Calculated properties

Q: What does r2SCAN+rVV10 give for Cu3AsTe4 (#121)?
A: The shear modulus μ is 22.1 GPa, the Young's modulus (Y) is 59.1 GPa, the Poisson's ratio is 0.34, the density ρ is 6.18 g/cc, the bulk modulus B is 60.0 GPa and the elastic anisotropy (universal index) is 0.58.

Task: estimate the DFT (r2SCAN) result for LaNi2Ag3 (#191).
Answer: lightness (L*) 81, a* value 3, CIELAB yellow-blue coordinate b* 2 and metric chroma C*_ab 4

Q: What does r2SCAN+U give for SrCu3Mn4O12 (#204)?
A: The Cu local moment is -0.64 μ_B, the Mn local moment is 2.62 μ_B and the O local moment is -0.08 μ_B.

Task: estimate the DFT (r2SCAN) result for Dy3FeGaSe7 (P63).
Answer: electron effective mass in the ab plane 43 mₑ and effective mass of electrons along the crystallographic c axis 2.1 mₑ

Q: What does DFT (r2SCAN) give for ordered SrGa0.75Al0.25 (#25)?
A: The average volume of strontium atoms by Bader partitioning is 23.8 Å³, the average volume of gallium atoms by Bader partitioning is 40.8 Å³ and the average volume of aluminum atoms by Bader partitioning is 37.0 Å³.

Q: What does DFT (r2SCAN) give for MnNiPd2 (#123)?
A: The net spin moment is 1.35 μ_B/atom.

Task: estimate the DFT (r2SCAN) result for La4RhGe (#15).
Answer: bare conduction-electron plasma energy E_p 2.22 eV, lowest bare plasma energy over all polarisations 1.85 eV, energy of the lowest-lying plasmon 9.76 eV, plasmonic quality factor −ε_1/ε_2 at 633 nm 0.02, solar absorptance at zero transmittance 42 % and light transmittance τ_v of a 10 nm layer 23 %

Q: What does DFT (r2SCAN) give for Ca3Cu2Ge3 (Cmcm)?
A: The electric field gradient V_zz at Cu is 3.15 ×10²¹ V/m², the electric field gradient asymmetry η at the copper nucleus is 0.30, the Cu quadrupolar coupling magnitude is 16.8 MHz and the maximum copper nuclear quadrupole resonance (NQR) frequency is 8.51 MHz.

Task: estimate the DFT (r2SCAN) result for copper trifluoride (CuF3) (#182).
Answer: electron effective mass in the ab plane 5.1 mₑ and effective mass of electrons along the crystallographic c axis 2.9 mₑ

Task: estimate the r2SCAN+rVV10 result for ordered InAs0.25P0.75 (#215).
Answer: n-type DOS effective mass 0.062 mₑ, effective DOS N_c (T = 300 K) 3.9e+17 per cm³, energy of the next conduction band above the lowest one 0.81 eV, hole effective mass 0.46 mₑ, hole density-of-states effective mass 1.4 mₑ and effective density of states for holes at T = 300 K 4.3e+19 per cm³

Task: estimate the r2SCAN+U result for K2NaVF6 (#166).
Answer: in-plane (ab) hole effective mass 20 mₑ and c-axis hole mass m_h,c 35 mₑ

Task: estimate the r2SCAN+rVV10 result for CaAg3Te3 (R-3).
Answer: orbital-resolved DOS at E_F for Ag 4d (eV⁻¹ per Ag atom) 0.19, orbital-resolved DOS at E_F for Ca 3d (eV⁻¹ per Ca atom) 0.16, orbital-resolved DOS at E_F for Te 5s (eV⁻¹ per Te atom) 0.008 and orbital-resolved DOS at E_F for Te 5p (eV⁻¹ per Te atom) 0.84

Task: estimate the DFT (r2SCAN) result for Mg2TcO4 (#44).
Answer: E above hull 0.0 meV/atom, E_coh per atom 5.43 eV atom⁻¹ and density ρ 4.59 g/cc

Q: What does DFT (r2SCAN) give for Ni3PdGe4 (Pm)?
A: The bulk modulus B_0 is 146 GPa.

Q: What does DFT (r2SCAN) give for MgIn3 (#221)?
A: The interband ε_2 at 3 eV is 4.1 and the interband ε_2 at 5 eV is 0.95.

Task: estimate the DFT (r2SCAN) result for ThP2N4 (#5).
Answer: minimum phosphorus–nitrogen bond distance d_min 1.56 Å and minimum thorium–nitrogen bond distance d_min 2.37 Å